First-principles data

GGA-PBE predicts that NbGa5 (I4/mmm) has a shear modulus of 56 GPa and a Young's modulus of 141 GPa.
r2SCAN+rVV10 predicts that Zn4TlAs3 (P4/mmm) has a shear modulus of 18.6 GPa and a Young's modulus of 49.2 GPa.
r2SCAN+rVV10 predicts that CaCd2S3 (P-3m1) has a shear modulus of 38 GPa and a Young's modulus of 97 GPa.
r²SCAN gives BaRh3In2 (P6mm) (no spin) a shear modulus of 45 GPa and a Young's modulus of 117 GPa.